| formula | space group | case | method | remark | result |
|---|---|---|---|---|---|
| zinc-blende ZnSe | F-43m | Sn on Zn's site, charge +2, atom: Se with 3 Zn at 2.55 Å and 1 Sn at 2.56 Å, 2.6 Å from the defect | HSE06 ΔSCF on r²SCAN geometries | such values missed their lab check, which had only other elements | core-level Se 3d binding-energy shift (relative to the perfect crystal) 1.33 eV |
| 2H-WSe2 | P63/mmc | Mo on W's site next to P on Se's site, 2H polytype, at the measured lattice, charge -1, atom: Se with 1 Mo at 2.52 Å and 2 W at 2.52 Å, 2.5 Å from the defect | r²SCAN ΔSCF | such values missed their lab check, which had only other elements | core-level Se 3d binding-energy shift (relative to the perfect crystal) -0.49 eV; initial-state part of the Se 3d shift (relative to the perfect crystal) -0.45 eV; final-state (screening) part of the Se 3d shift (relative to the perfect crystal) -0.04 eV |